First-principles data

| Crystal | Symmetry | Case | Functional | Remark | Result |
|---|---|---|---|---|---|
| C₁₈H₁₅NO₂ | P2₁, monoclinic | P = 1.5 GPa | HSE06+D3 | - | first-shell O bond distance (max.) 1.487 Å; volume change -8.944 % |
| F6 Pd1 Ta1 | Fm-3m, cubic | - | optB88-vdW | doubtful: the average over energy may be far from the value at the Fermi level itself, and can even change the other way | density of electronic states g(E) within roughly 0.2 eV on either side of the Fermi level 1.085 states/eV per atom |
| Ag3 Pt2 | I4/mmm, tetragonal | - | DFT-PBEsol | - | enthalpy of formation 0.03 eV atom⁻¹ |
| Fe1 La2 Rh4 Sb3 | P-4m2, tetragonal | - | DFT-PBEsol | - | aggregate shear-wave velocity V_S 2.216 km/s; Debye temperature Θ_D from the average sound velocity 272.4 K |